First-principles data

- EuMgCd [P-62m, No. 189]: r²SCAN net spin moment 2.6 μB/atom
- Rb3La3PaS8 [R-3m, No. 166]: r2SCAN+rVV10 net spin moment 0.1 μB/atom
- CeFe2Br8 [C2/m, No. 12]: r2SCAN+U+rVV10 net spin moment 0.0 μB/atom
- Ba3CeV2O9 [C2, No. 5]: r2SCAN+U net spin moment 0.0 μB/atom
- PbEuTe2 [P4/mmm]: r2SCAN+rVV10 net spin moment 0.0 μB/atom
- Sr3CoTaO7 [Fmm2, No. 42]: r2SCAN+U net spin moment 0.0 μB/atom
- K2NpPuTe4 [P2/m, No. 10]: r2SCAN+rVV10 net spin moment 1.1 μB/atom
- CoInTaSe3 [P21/m, No. 11]: r²SCAN net spin moment 0.2 μB/atom